Calculated properties

formula	space group	case	functional	remark	result
As1 In1	F-43m	phosphorus replacing arsenic at the intrinsic stacking fault on the (111) plane, charge 0, relative to its site in the bulk	PBEsol on rescaled r²SCAN geometries (VASP)	not checked against measurements	relative defect energy ΔE at a hexagonal (h) site 0.4 Å from the fault mid-plane towards the anion-polar face -0.001 eV; segregation energy in a hexagonally stacked layer 3.1 Å from the fault centre towards the cation face 0.000 eV; site energy at 4.0 Å from the fault center toward the anion face (cubic stacking) -0.001 eV
W	Im-3m	foreign Cu atom on the (110) crystal face, unreconstructed, with the step along [1-11], on the vicinal (5 4 -1) surface with terraces 11.6 Å wide, one Cu per 8.2 Å of step, relative to Cu in place of a top-layer W atom in the terrace's middle	r²SCAN+rVV10 on rescaled PBEsol geometries	not checked against measurements	site energy E_site of an impurity substituting for a host W atom in the step-edge row -0.50 eV; site energy for substitution of a top-layer W atom at the foot of the step 0.72 eV; relative energy of the step-bound adatom configuration (additional W atom taken at the bulk energy per atom) -0.68 eV; energy of the terrace adatom site, with the extra W atom at its bulk chemical potential -0.14 eV
Al	Fm-3m	gallium replacing aluminum at the intrinsic stacking fault on the (111) plane, relative to its site in the bulk	PBEsol on rescaled r²SCAN geometries (VASP)	not checked against measurements	site energy at 1.2 Å from the fault center (hexagonal stacking) -0.031 eV; site energy ΔE in a cubic (ABC) stacking environment, 3.5 Å from the central plane of the planar defect 0.001 eV
Si	Fd-3m	indium replacing silicon at the intrinsic stacking fault on the (111) plane, charge -1, relative to its site in the bulk	PBEsol on rescaled r²SCAN geometries (VASP)	not checked against measurements	site energy at 0.4 Å from the fault center (hexagonal stacking) -0.100 eV; site energy at 2.8 Å from the fault center (hexagonal stacking) -0.067 eV